Task: estimate the PBE+D3 result for In2O3 (space group P6/mmm).
Answer: calculated energy band gap 0.24 eV
In experiments on In2O3 (phase not stated), the optical gap is 3.7 eV (direct).

Task: estimate the PBE result for CuMnSb (space group I-4m2, #119) (-2% uniaxial strain along [110]).
Answer: total magnetic moment per atom 0.00 μB/atom

Q: What does LDA give for Fe (iron) (space group Fm-3m, #225)?
A: The unit-cell parameter a is 3.377 angstrom, the crystal density is 9.631 g/cm^3 and the average nearest-neighbor distance is 2.388 angstrom.
Experiment gives Fe (α, bcc, Im-3m) a density of 7.87 g/cm³ (298 K).

Q: What does SevenNet-0 (machine-learned potential) give for Zn5HgSe6 (space group P3m1, #156)?
A: The ΔEf is -0.62 eV/atom.

Task: estimate the PBEsol result for wurtzite magnesium telluride (+2% biaxial strain in the (0001) plane).
Answer: energy difference ΔE with respect to the unstrained lattice 4.989 meV per atom and direction-averaged in-plane stress σip (positive for tension) 1.154 GPa

Task: estimate the r2SCANh result for LiAlS2 (space group R3m).
Answer: calculated energy band gap 2.86 eV

Task: estimate the MACE-MPA-0 (machine-learned potential) result for BeZnS2 (space group P3m1) (+3% biaxial strain in the (0001) plane).
Answer: volume 18.2 Å3/atom

Task: estimate the PET-MAD-S 1.6 (machine-learned potential) result for ordered TaAs0.5P0.5 (space group Imm2, #44) (-0.75% biaxial strain in the (001) plane).
Answer: energy difference ΔE with respect to the unstrained lattice 1.857 meV per atom and direction-averaged in-plane stress σip (positive for tension) -2.533 GPa

Q: What does PBEsol give for SrAl2Ag (space group P4/mmm, #123)?
A: The crystal density is 4.863 g/cm^3, the average nearest-neighbor distance is 2.912 angstrom, the unit-cell parameter a is 3.314 angstrom, the length of lattice vector c is 7.754 angstrom and the average nearest-neighbor distance at the 13-coordinate Al site is 3.133 angstrom.

Task: estimate the optB88-vdW result for LiNb2O5 (space group Cmmm, #65) (+0.75% uniaxial strain along [010]).
Answer: density of states within about 0.2 eV of the Fermi energy 0.215 states/eV per atom, energy difference ΔE with respect to the unstrained lattice 0.682 meV per atom and uniaxial normal stress (compression negative) 1.725 GPa

Task: estimate the PBEsol result for akimotoite (magnesium metasilicate).
Answer: calculated energy band gap 6.02 eV
In the lab, MgSiO3 (enstatite, Pbca) shows a band gap of 8.8 eV (300 K, normal-incidence specular reflectance).

Q: What does r2SCAN give for PbTiO2Se (space group P4/mmm, #123)?
A: The ΔEf is -1.80 eV/atom.